Simulation summary

[r2SCAN] AuPt2Ir [R-3m, no. 166]: interband ε2 (3 eV) = 13, interband ε2 (5 eV) = 4.8
[r2SCAN] LaTiSbO6 [P-31c]: electrons per atom (filled shells, La 5d) = 1.0, band centre from the valence band top (filled shells, La 5d) = -2.28 eV, electrons per atom (filled shells, La 4f) = 0.2, band centre from the valence band top (filled shells, La 4f) = -1.20 eV, electrons per atom (filled shells, Ti 3d) = 1.9, band centre from the valence band top (filled shells, Ti 3d) = -2.56 eV
[r2SCAN] AuRuLa2 [Amm2, no. 38]: electrons per atom (filled shells, La 5d) = 2.2, band centre from the Fermi level (filled shells, La 5d) = -2.21 eV, electrons per atom (filled shells, La 4f) = 0.2, band centre from the Fermi level (filled shells, La 4f) = -1.78 eV, electrons per atom (filled shells, Ru 4d) = 7.4, band centre from the Fermi level (filled shells, Ru 4d) = -1.86 eV
[HSE06] AlNi6As [P4/mmm, no. 123]: sizes of the largest moments within atomic spheres (Ni) = 0.79 μB
[r2SCAN] AgPd7As2 [I4/mmm, no. 139]: unscreened plasma energy of free electrons = 4.36 eV, least unscreened plasma energy over polarisations = 4.03 eV, plasmonic quality −ε1/ε2 at 633 nm = 0.24, sunlight absorbed by an opaque piece = 37 %, daylight through a 10 nm film = 30 %, width of hyperbolic range = 0.00 eV
[r2SCAN+U] Ni2CoV3P6O24 [P1, no. 1]: mean Bader charge (Ni) = 1.47 e, mean Bader charge (Co) = 1.53 e, mean Bader charge (V) = 2.31 e, mean Bader charge (P) = 3.90 e, mean Bader charge (O) = -1.45 e
[r2SCAN] UCe2Li3S6 [C2/m, no. 12]: largest spin moment within a sphere = 2.49 μB
[r2SCAN+rVV10] C13H9CoNO5 [C2/c, no. 15]: other spins edge below the valence band top = 0.60 eV, other spins edge above the conduction band bottom = 0.27 eV